First-principles data

| crystal | system | theory | remark | result |
|---|---|---|---|---|
| clean m-HfO2(001) | O atom (in C5H7O2; bonded to C, and to Hf of the surface; accepting an H bond from O) of reacted acetylacetone (enol) (split into C5H7O2 (on Hf) and H (on O)), adsorbed at a surface density of 0.95 × 10¹⁴ per cm² | r²SCAN ΔSCF on r²SCAN+rVV10 geometries | its lab check passed, but had no case like this; the surface is metastable, as it has a lower form; other products may be lower | oxygen 1s ionisation energy referred to the adsorbate-free surface's vacuum level after calibration against a single measured line 538.04 eV; XPS chemical shift of O 1s from the substrate component 1.99 eV; O 1s XPS shift due to initial-state effects, measured from the substrate's own peak 1.29 eV; final-state relaxation term in BE(O 1s) − BE(substrate O 1s) 0.70 eV |
| a-SiO2 functionalized with OH at 4.1 groups/nm² | surface O atom (bonded to Si, and to Hf of the adsorbate; level with the adsorbate-free surface's top heavy atom) beside the adsorbed product of the step O-H* + HfCl4 → O-HfCl3* + HCl, adsorbed at a surface density of 0.69 × 10¹⁴ per cm² | r²SCAN ΔSCF on r²SCAN+rVV10 geometries | its lab check passed, but had no case like this; one small patch, and a learned potential made the glass; the surface is metastable, as it has a lower form; the product may have lower forms | oxygen 1s ionisation energy referred to the adsorbate-free surface's vacuum level after calibration against a single measured line 537.10 eV; XPS chemical shift of O 1s from the substrate component -1.11 eV; O 1s XPS shift due to initial-state effects, measured from the substrate's own peak -0.63 eV; final-state relaxation term in BE(O 1s) − BE(substrate O 1s) -0.48 eV |
| clean C54 TiSi2(001) surface | O atom (bonded to H and C, and to Ti of the surface) of intact adsorbed HCOOH, adsorbed at a surface density of 0.64 × 10¹⁴ per cm² | r²SCAN ΔSCF on r²SCAN+rVV10 geometries | its lab check passed, but had no case like this; the thin slab distorts; the surface is metastable, as it has a lower form | O 1s XPS peak position on a Fermi-referenced binding-energy scale calibrated with one measured line 533.99 eV |
| bare Al(111) | O atom (in CO; bonded to C) of the adsorbed product of the step Mo(CO)6 → Mo(CO)5* + CO*, coverage 0.91 per nm² | RPBE ΔSCF on r²SCAN+rVV10 geometries | its lab check passed, but had no case like this; the product may have lower forms | O 1s XPS peak position on a Fermi-referenced binding-energy scale calibrated with one measured line 532.58 eV |
| TiO2(110) (rutile, clean surface) | surface O atom (bonded to 3 Ti; 1.1 Å below the surface's top heavy atom; one of 12 alike) | HSE06 ΔSCF on r²SCAN+rVV10 geometries | - | binding energy E_b of the oxygen 1s level with respect to the vacuum level on a scale anchored to one measured peak 536.21 eV; XPS chemical shift of O 1s from the substrate component 0.07 eV |
| bare Rh(111) slab | O atom (in O3Ru; bonded to Ru, and to Rh of the surface; one of 2 alike) of reacted RuO4 (split into O3Ru (on Rh) and O (on Rh)), adsorbed at a surface density of 1.01 × 10¹⁴ per cm² | RPBE ΔSCF on r²SCAN+rVV10 geometries | its lab check passed, but had no case like this; other products may be lower | O 1s XPS peak position on a Fermi-referenced binding-energy scale calibrated with one measured line 529.72 eV |
| clean Si(100)-p(2×2) with buckled dimers | O atom (bonded to C, and to Si of the surface; O-C 1.31 Å, O-surface Si 1.83 Å) of intact adsorbed Mo(CO)6, adsorbed at a surface density of 0.85 × 10¹⁴ per cm² | r²SCAN ΔSCF on r²SCAN+rVV10 geometries | its lab check passed, but had no case like this; at best metastable, as a reacted form is lower; less sure, as electrons probably drifted into a level that the hole pulls down | oxygen 1s ionisation energy referred to the adsorbate-free surface's vacuum level after calibration against a single measured line 537.28 eV |
| (0001)-oriented α-Al2O3 with its surface hydroxylated to 15.3 bridging OH per nm² | surface O atom (bonded to H and 2 Al, and to Hf of the adsorbate; donating 2 H bonds to O; level with the adsorbate-free surface's top heavy atom; one of 2 alike) beside the adsorbed product of the step O-H* + HfCl4 → O-HfCl3* + HCl, adsorbed at a surface density of 0.73 × 10¹⁴ per cm² | r²SCAN ΔSCF on r²SCAN+rVV10 geometries | its lab check passed, but had no case like this; the product may have lower forms | oxygen 1s ionisation energy referred to the adsorbate-free surface's vacuum level after calibration against a single measured line 536.01 eV; XPS chemical shift of O 1s from the substrate component 1.77 eV; O 1s XPS shift due to initial-state effects, measured from the substrate's own peak 1.35 eV; final-state relaxation term in BE(O 1s) − BE(substrate O 1s) 0.42 eV |
| bare, unpassivated (10-10) AlN | O atom (bonded to H and C, and to Al of the surface) of intact adsorbed EtOH, adsorbed at a surface density of 1.08 × 10¹⁴ per cm² | r²SCAN ΔSCF on r²SCAN+rVV10 geometries | its lab check passed, but had no case like this; at best metastable, as a reacted form is lower | oxygen 1s ionisation energy referred to the adsorbate-free surface's vacuum level after calibration against a single measured line 539.66 eV |
| bare Co(0001) slab | O atom (bonded to Mo, and to Co of the surface) of intact adsorbed MoO2Cl2, adsorbed at a surface density of 1.19 × 10¹⁴ per cm² | RPBE ΔSCF on r²SCAN+rVV10 geometries | its lab check passed, but had no case like this; partly dissociated, with a bond stretched by over 18%; at best metastable, as a reacted form is lower | O 1s XPS peak position on a Fermi-referenced binding-energy scale calibrated with one measured line 530.07 eV |
| pristine am-InGaZnO4 surface | surface O atom (bonded to 2 Ga, and to Hf of the adsorbate; 0.2 Å below the adsorbate-free surface's top heavy atom) beside intact adsorbed HfCp(NMe2)3, adsorbed at a surface density of 0.86 × 10¹⁴ per cm² | PBEsol ΔSCF on r²SCAN+rVV10 geometries | its lab check passed, but had no case like this; one small patch, and a learned potential made the glass | oxygen 1s ionisation energy referred to the adsorbate-free surface's vacuum level after calibration against a single measured line 536.01 eV; XPS chemical shift of O 1s from the substrate component -0.08 eV |
| clean Si0.5Ge0.5(100)-p(2×2) with buckled dimers | O atom (bonded to H and C) of intact adsorbed hexafluoroacetylacetone (enol), adsorbed at a surface density of 0.82 × 10¹⁴ per cm² | PBEsol ΔSCF on r²SCAN+rVV10 geometries | its lab check passed, but had no case like this; one random arrangement of the alloy | oxygen 1s ionisation energy referred to the adsorbate-free surface's vacuum level after calibration against a single measured line 537.76 eV |
| gaseous hexacarbonylchromium (Cr(CO)6) | O atom (bonded to C; one of 6 alike), gas phase, single molecule | RPBE ΔSCF on r²SCAN+rVV10 geometries | - | binding energy E_b of the oxygen 1s level with respect to the vacuum level on a scale anchored to one measured peak 539.68 eV; ΔE_B(O 1s) relative to O bound to 2 H in H2O(g) -0.22 eV |
| monoclinic ZrO2(010) between TiN(001) electrodes with 5.5 more O per nm² | mean line of the regular O atoms 3 to 5.5 Å from the metal in the monoclinic ZrO2(010) in a stack | r²SCAN ΔSCF | one small model of the interface; the oxide's binding energies are probably too high | Fermi-level-referenced O 1s binding energy (calibrated with one measured line) 530.52 eV |
| bare NiSi(010), in the setting Pnma, whose b is the shortest axis | O atom (bonded to C) of intact adsorbed CO, coverage 0.89 per nm² | r²SCAN ΔSCF on r²SCAN+rVV10 geometries | its lab check passed, but had no case like this; the thin slab distorts; the surface is metastable, as it has a lower form | O 1s XPS peak position on a Fermi-referenced binding-energy scale calibrated with one measured line 532.78 eV |
| hydroxylated MgO(111), with 13.1 bridging OH per nm² | surface O atom (bonded to H and 3 Mg, and to Mo of the adsorbate; 0.1 Å above the adsorbate-free surface's top heavy atom; one of 2 alike) beside the adsorbed product of the step O-H* + MoO2Cl2 → O-MoO2Cl* + HCl, coverage 1.09 per nm² | r²SCAN ΔSCF on r²SCAN+rVV10 geometries | its lab check passed, but had no case like this; the product may have lower forms | oxygen 1s ionisation energy referred to the adsorbate-free surface's vacuum level after calibration against a single measured line 534.38 eV; XPS chemical shift of O 1s from the substrate component 2.15 eV; O 1s XPS shift due to initial-state effects, measured from the substrate's own peak 1.69 eV; final-state relaxation term in BE(O 1s) − BE(substrate O 1s) 0.46 eV |
| gaseous tris(acetylacetonato)gallium (Ga(acac)3) | O atom (bonded to C and Ga; one of 6 alike), isolated molecule | RPBE ΔSCF on r²SCAN+rVV10 geometries | its lab check passed, but lacked some of these elements | binding energy E_b of the oxygen 1s level with respect to the vacuum level on a scale anchored to one measured peak 536.67 eV; ΔE_B(O 1s) relative to O bound to 2 H in H2O(g) -3.23 eV |
| 4H-SiC(0001):OH (all top Si atoms singly terminated) | surface O atom (bonded to Si, and to Hf of the adsorbate; level with the adsorbate-free surface's top heavy atom) beside the adsorbed product of the step O-H* + HfCl4 → O-HfCl3* + HCl, adsorbed at a surface density of 1.02 × 10¹⁴ per cm² | r²SCAN ΔSCF on r²SCAN+rVV10 geometries | its lab check passed, but had no case like this; an idealized termination; the product may have lower forms | oxygen 1s ionisation energy referred to the adsorbate-free surface's vacuum level after calibration against a single measured line 535.30 eV |
| monoclinic HfO2(010) between Mo(110) electrodes | mean line of the regular O atoms 3 to 5.5 Å from the metal in the monoclinic HfO2(010) in a stack | PBEsol ΔSCF on r²SCAN geometries | one small model of the interface; the oxide's binding energies are probably too high | Fermi-level-referenced O 1s binding energy (calibrated with one measured line) 531.22 eV |
| Ir(111) surface with a 1/4 ML (2×2) oxygen overlayer in fcc hollow sites | surface O atom (bonded to H and 2 Ir; donating an H bond to O; 0.4 Å above the adsorbate-free surface's top heavy atom) beside reacted CF3COOH (split into C2F3O2 (on Ir) and H (on O)), adsorbed at a surface density of 0.98 × 10¹⁴ per cm² | RPBE ΔSCF on r²SCAN+rVV10 geometries | its lab check passed, but had no case like this; other products may be lower | O 1s XPS peak position on a Fermi-referenced binding-energy scale calibrated with one measured line 530.68 eV |
| bare RuAl(110) | O atom (bonded to C, and to Ru of the surface; O-C 1.18 Å, O-surface Ru 2.39 Å) of intact adsorbed W(CO)6, coverage 1.00 per nm² | r²SCAN ΔSCF on r²SCAN+rVV10 geometries | its lab check passed, but had no case like this; at best metastable, as a reacted form is lower | O 1s XPS peak position on a Fermi-referenced binding-energy scale calibrated with one measured line 532.13 eV |